DFT results

According to r2SCAN+rVV10, the etch step (*O)SiF(CH3)2 + HCl(g) → *OH + SiClF(CH3)2(g) (HCl breaking the last Si-O back bond) on α-cristobalite SiO2(101) with 4.9 single silanols per nm² (1.63 nm² cell) has a slab HOMO energy vs. vacuum after reaction, with any gas-phase product removed of -8.30 eV, a lowest unoccupied energy level of the slab relative to vacuum after the reaction step and removal of any gaseous product of -1.59 eV and a change in outward dipole moment per cell after the reaction step and removal of any gaseous product, relative to the surface before the step of -0.31 e Å.

According to r2SCAN+rVV10, the etch step (*N)2(*NH)SiH + HF(g) → (*N)(*NH)SiHF + *NH (HF breaking the Si-N back bond (to *N)) on β-Si₃N₄(0001) surface with 6.0 Si-H and 6.0 NH groups per nm² (1.50 nm² supercell) has a highest occupied level of the slab relative to the vacuum level before reaction of -5.15 eV, a position of the slab's lowest empty level prior to reaction, with the vacuum level set to zero of -0.64 eV and a Δμ_z per cell (surface with adsorbed products − initial surface, z pointing out of the surface) of -0.03 e Å.